Computed values

Calculations on conversion of the ring species cyclo[CH2CH2CH2CH2CH2CH2CH2CH]* to cyclo[CH2CH2CH2CH2CH2CH2CHCH]* with release of H* onto Ir(100) with r2SCAN+rVV10//rev-vdW-DF2 (remark: not checked against measurements) yield a reaction energy (each species adsorbed separately) of -0.87 eV.
With RPBE//rev-vdW-DF2, we obtain for the reaction Al(Me-amd)(CH3)* → Al(CH3)* + Me-amd* on Al/Cu-terminated θ-CuAl2(101) (Me-amd: N,N'-dimethylacetamidinate) (remark: this method puts whole depositions too far uphill) a reaction energy (each species adsorbed separately) of 0.14 eV.